First-principles data

With HSE06, we obtain for CaPd2AsP3 (#44) (+2.4% biaxial strain parallel to (001)) a V/N of 20.4 Å³/atom.

Calculations on A15 vanadium-gallium with AM05 yield a V/N of 13.1 Å³/atom.

Calculations on TaSiCSn (#160) with TM yield a V/N of 16.9 Å³/atom.

With rVV10, we obtain for ordered GeS0.5Te0.5 (#160) (at 4 GPa) a V/N of 23.3 Å³/atom.